Relaxed structures from a DFT study of cyclo[CCCHCHCHCH] adsorbed on Pt(111)

They can include metastable forms and reference structures, such as a clean host or a free molecule. Learned potentials proposed many of the starting structures, and made any amorphous part.

A slab (C6H4Pt76), relaxed in rev-vdW-DF2 with the first 38 atoms held:
86
Lattice="12.1874 0 0 -6.0937 10.5546 0 0 0 25" pbc="T T F"
Pt 0 0 6
Pt 4.811 0.555 6
Pt 9.622 1.111 6
Pt 2.245 1.667 6
Pt 7.056 2.222 6
Pt -0.321 2.777 6
Pt 4.49 3.333 6
Pt 9.301 3.889 6
Pt 1.924 4.444 6
Pt 6.735 5 6
Pt -0.641 5.555 6
Pt 4.169 6.111 6
Pt -3.207 6.666 6
Pt 1.604 7.222 6
Pt 6.414 7.777 6
Pt -0.962 8.333 6
Pt 3.849 8.888 6
Pt -3.528 9.444 6
Pt 1.283 9.999 6
Pt 3.207 0.37 8.283
Pt 8.018 0.926 8.283
Pt 0.641 1.481 8.283
Pt 5.452 2.037 8.283
Pt 10.263 2.592 8.283
Pt 2.886 3.148 8.283
Pt 7.697 3.703 8.283
Pt 0.321 4.259 8.283
Pt 5.132 4.814 8.283
Pt -2.245 5.37 8.283
Pt 2.566 5.925 8.283
Pt 7.377 6.481 8.283
Pt 0 7.036 8.283
Pt 4.811 7.592 8.283
Pt -2.566 8.147 8.283
Pt 2.245 8.703 8.283
Pt -5.132 9.258 8.283
Pt -0.321 9.814 8.283
Pt 4.49 10.369 8.283
Pt 1.623 0.176 10.533
Pt 6.442 0.753 10.539
Pt 11.245 1.29 10.534
Pt 3.867 1.857 10.536
Pt 1.303 2.965 10.53
Pt 6.115 3.523 10.541
Pt 3.535 4.634 10.538
Pt 5.792 6.291 10.543
Pt 3.218 7.398 10.536
Pt 0.664 8.52 10.53
Pt 5.482 9.06 10.535
Pt -1.907 9.632 10.533
Pt 2.909 10.187 10.53
Pt 8.693 2.437 10.575
Pt -1.273 4.079 10.569
Pt 8.362 5.186 10.57
Pt 0.932 5.736 10.602
Pt -1.593 6.847 10.57
Pt -4.134 7.933 10.575
Pt 4.857 0.588 12.832
Pt 9.671 1.081 12.832
Pt 2.3 1.677 12.833
Pt 7.093 2.228 12.839
Pt -0.237 2.732 12.805
Pt 4.535 3.345 12.833
Pt 1.993 4.441 12.845
Pt 6.761 5.009 12.835
Pt 4.212 6.125 12.84
Pt 1.671 7.246 12.844
Pt 6.446 7.793 12.845
Pt -0.889 8.407 12.803
Pt 3.899 8.889 12.829
Pt -3.486 9.489 12.836
Pt 1.339 10.014 12.832
Pt -6.046 10.547 12.836
Pt 9.338 3.818 12.934
Pt -3.191 6.751 12.934
Pt -0.535 5.573 12.959
C -1.988 4.69 14.53
C -2.148 6.101 14.53
H -1.374 2.939 15.687
C -1.492 4.024 15.685
C -1.815 6.862 15.685
H -1.946 7.945 15.686
C -1.195 4.784 16.802
C -1.356 6.189 16.802
H -0.822 4.29 17.701
H -1.106 6.755 17.701

A slab (C6H4Pt76), relaxed in rev-vdW-DF2 with the first 38 atoms held:
86
Lattice="12.1874 0 0 -6.0937 10.5546 0 0 0 25" pbc="T T F"
Pt 0 0 6
Pt 4.811 0.555 6
Pt 9.622 1.111 6
Pt 2.245 1.667 6
Pt 7.056 2.222 6
Pt -0.321 2.777 6
Pt 4.49 3.333 6
Pt 9.301 3.889 6
Pt 1.924 4.444 6
Pt 6.735 5 6
Pt -0.641 5.555 6
Pt 4.169 6.111 6
Pt -3.207 6.666 6
Pt 1.604 7.222 6
Pt 6.414 7.777 6
Pt -0.962 8.333 6
Pt 3.849 8.888 6
Pt -3.528 9.444 6
Pt 1.283 9.999 6
Pt 3.207 0.37 8.283
Pt 8.018 0.926 8.283
Pt 0.641 1.481 8.283
Pt 5.452 2.037 8.283
Pt 10.263 2.592 8.283
Pt 2.886 3.148 8.283
Pt 7.697 3.703 8.283
Pt 0.321 4.259 8.283
Pt 5.132 4.814 8.283
Pt -2.245 5.37 8.283
Pt 2.566 5.925 8.283
Pt 7.377 6.481 8.283
Pt 0 7.036 8.283
Pt 4.811 7.592 8.283
Pt -2.566 8.147 8.283
Pt 2.245 8.703 8.283
Pt -5.132 9.258 8.283
Pt -0.321 9.814 8.283
Pt 4.49 10.369 8.283
Pt 1.625 0.171 10.534
Pt 11.239 1.284 10.537
Pt 3.866 1.831 10.533
Pt 8.669 2.394 10.541
Pt 1.296 2.957 10.537
Pt 6.103 3.499 10.537
Pt -1.272 4.065 10.528
Pt 3.537 4.616 10.539
Pt 8.345 5.173 10.538
Pt 5.774 6.285 10.538
Pt -4.161 7.95 10.542
Pt 5.463 9.063 10.526
Pt 6.439 0.711 10.575
Pt 0.981 5.752 10.572
Pt -1.593 6.849 10.557
Pt 3.193 7.394 10.572
Pt 0.649 8.511 10.568
Pt -1.902 9.596 10.575
Pt 2.888 10.174 10.558
Pt 4.806 0.577 12.834
Pt 9.665 1.116 12.835
Pt 2.262 1.656 12.834
Pt 7.069 2.232 12.84
Pt -0.292 2.759 12.835
Pt 4.507 3.33 12.836
Pt 9.309 3.872 12.833
Pt 1.948 4.418 12.835
Pt 6.747 4.987 12.835
Pt -0.654 5.484 12.809
Pt 4.203 6.09 12.837
Pt -3.218 6.639 12.836
Pt 6.444 7.76 12.838
Pt 3.941 8.889 12.806
Pt -3.525 9.443 12.843
Pt -6.059 10.552 12.832
Pt 1.641 7.195 12.944
Pt -1.002 8.33 12.928
Pt 1.306 10.045 12.933
C 0.157 7.968 14.534
C 1.321 8.793 14.522
H -1.081 6.601 15.706
C -0.19 7.231 15.697
C 2.142 8.89 15.68
H 3.029 9.525 15.673
C 0.614 7.362 16.816
C 1.767 8.183 16.807
H 0.358 6.813 17.724
H 2.378 8.252 17.708

A slab (C6H4Pt76), relaxed in rev-vdW-DF2 with the first 38 atoms held:
86
Lattice="12.1874 0 0 -6.0937 10.5546 0 0 0 25" pbc="T T F"
Pt 0 0 6
Pt 4.811 0.555 6
Pt 9.622 1.111 6
Pt 2.245 1.667 6
Pt 7.056 2.222 6
Pt -0.321 2.777 6
Pt 4.49 3.333 6
Pt 9.301 3.889 6
Pt 1.924 4.444 6
Pt 6.735 5 6
Pt -0.641 5.555 6
Pt 4.169 6.111 6
Pt -3.207 6.666 6
Pt 1.604 7.222 6
Pt 6.414 7.777 6
Pt -0.962 8.333 6
Pt 3.849 8.888 6
Pt -3.528 9.444 6
Pt 1.283 9.999 6
Pt 3.207 0.37 8.283
Pt 8.018 0.926 8.283
Pt 0.641 1.481 8.283
Pt 5.452 2.037 8.283
Pt 10.263 2.592 8.283
Pt 2.886 3.148 8.283
Pt 7.697 3.703 8.283
Pt 0.321 4.259 8.283
Pt 5.132 4.814 8.283
Pt -2.245 5.37 8.283
Pt 2.566 5.925 8.283
Pt 7.377 6.481 8.283
Pt 0 7.036 8.283
Pt 4.811 7.592 8.283
Pt -2.566 8.147 8.283
Pt 2.245 8.703 8.283
Pt -5.132 9.258 8.283
Pt -0.321 9.814 8.283
Pt 4.49 10.369 8.283
Pt 6.424 0.733 10.536
Pt 3.871 1.854 10.531
Pt 8.688 2.395 10.534
Pt 1.301 2.967 10.533
Pt 6.117 3.522 10.531
Pt -1.264 4.066 10.533
Pt 3.556 4.642 10.539
Pt 8.359 5.179 10.534
Pt 0.981 5.746 10.536
Pt -1.584 6.855 10.53
Pt 3.229 7.412 10.541
Pt 0.649 8.523 10.538
Pt 2.905 10.18 10.543
Pt 1.614 0.182 10.57
Pt 11.26 1.267 10.575
Pt 5.807 6.327 10.576
Pt -4.16 7.968 10.569
Pt 5.475 9.074 10.569
Pt -1.954 9.626 10.603
Pt 4.877 0.581 12.844
Pt 9.652 1.128 12.844
Pt 2.318 1.742 12.804
Pt 7.106 2.225 12.829
Pt -0.28 2.824 12.835
Pt 4.546 3.35 12.832
Pt 9.348 3.883 12.836
Pt 1.97 4.477 12.832
Pt 6.784 4.971 12.832
Pt -0.586 5.566 12.833
Pt 4.208 6.119 12.84
Pt -3.123 6.621 12.804
Pt 1.649 7.234 12.833
Pt -0.893 8.331 12.845
Pt 3.875 8.898 12.835
Pt 1.325 10.014 12.84
Pt 0.014 0.087 12.931
Pt 6.454 7.71 12.935
Pt -3.421 9.462 12.96
C -4.869 8.591 14.528
C -5.047 10 14.533
C 1.366 0.207 15.69
H 1.224 1.289 15.694
H 7.946 6.844 15.684
C -4.371 7.927 15.684
C -4.09 8.687 16.805
C -4.267 10.09 16.808
H 2.065 0.102 17.71
H -3.717 8.194 17.704

A slab (C6H4Pt76), relaxed in rev-vdW-DF2 with the first 38 atoms held:
86
Lattice="12.1874 0 0 -6.0937 10.5546 0 0 0 25" pbc="T T F"
Pt 0 0 6
Pt 4.811 0.555 6
Pt 9.622 1.111 6
Pt 2.245 1.667 6
Pt 7.056 2.222 6
Pt -0.321 2.777 6
Pt 4.49 3.333 6
Pt 9.301 3.889 6
Pt 1.924 4.444 6
Pt 6.735 5 6
Pt -0.641 5.555 6
Pt 4.169 6.111 6
Pt -3.207 6.666 6
Pt 1.604 7.222 6
Pt 6.414 7.777 6
Pt -0.962 8.333 6
Pt 3.849 8.888 6
Pt -3.528 9.444 6
Pt 1.283 9.999 6
Pt 3.207 0.37 8.283
Pt 8.018 0.926 8.283
Pt 0.641 1.481 8.283
Pt 5.452 2.037 8.283
Pt 10.263 2.592 8.283
Pt 2.886 3.148 8.283
Pt 7.697 3.703 8.283
Pt 0.321 4.259 8.283
Pt 5.132 4.814 8.283
Pt -2.245 5.37 8.283
Pt 2.566 5.925 8.283
Pt 7.377 6.481 8.283
Pt 0 7.036 8.283
Pt 4.811 7.592 8.283
Pt -2.566 8.147 8.283
Pt 2.245 8.703 8.283
Pt -5.132 9.258 8.283
Pt -0.321 9.814 8.283
Pt 4.49 10.369 8.283
Pt 11.216 1.311 10.531
Pt 8.648 2.42 10.529
Pt 6.091 3.532 10.534
Pt -1.277 4.08 10.537
Pt 3.517 4.641 10.53
Pt 8.338 5.209 10.536
Pt 0.957 5.737 10.54
Pt 5.771 6.314 10.533
Pt -1.605 6.862 10.542
Pt 3.193 7.418 10.535
Pt 0.629 8.529 10.54
Pt 5.443 9.084 10.534
Pt 2.865 10.199 10.537
Pt 1.607 0.191 10.568
Pt 6.377 0.749 10.575
Pt 3.844 1.853 10.569
Pt 1.305 2.933 10.603
Pt -4.158 8.003 10.576
Pt -1.931 9.643 10.57
Pt 12.106 0.031 12.804
Pt 9.597 1.155 12.834
Pt 7.074 2.276 12.835
Pt -0.36 2.825 12.846
Pt 4.499 3.432 12.803
Pt 9.291 3.926 12.829
Pt 1.906 4.508 12.846
Pt 6.733 5.043 12.831
Pt -0.656 5.586 12.841
Pt 4.148 6.161 12.832
Pt -3.218 6.687 12.839
Pt 1.587 7.259 12.835
Pt 6.375 7.795 12.833
Pt -0.966 8.349 12.834
Pt 3.816 8.919 12.83
Pt 1.279 10.03 12.841
Pt 4.869 0.623 12.932
Pt -3.589 9.42 12.937
Pt 2.191 1.753 12.961
C 2.546 0.1 14.528
C 3.694 0.937 14.534
C 1.72 0.008 15.683
C 4.027 1.694 15.69
H 4.912 2.333 15.694
H -5.252 9.915 15.681
C 2.078 0.736 16.803
C 3.221 1.57 16.807
H 1.462 0.671 17.702
H 3.467 2.133 17.708
